Simulation summary

r2SCAN predicts that B<sub>2</sub>NP in Pmn2<sub>1</sub> has a CBM effective mass of 0.61 m_0.

HSE06 gives MgCdZnHgS4 in I-4 a CBM effective mass of 0.19 m_0.

r²SCAN+D3(BJ) gives a two-dimensional crystal of 1T-HfSe<sub>2</sub> in P-3m1 (4 layers) a CBM effective mass of 0.38 m_0.

HSE06 predicts that Cd<sub>3</sub>MgSSe<sub>3</sub> in Cm has a CBM effective mass of 0.15 m_0.